- ZrSe3, sheet: PET-MAD-S 1.6 (machine-learned potential) heat of formation -1.23 eV/atom
- Ca4P2O (I4/mmm): MACE-MPA-0 (machine-learned potential) V/N 22.2 Å^3/atom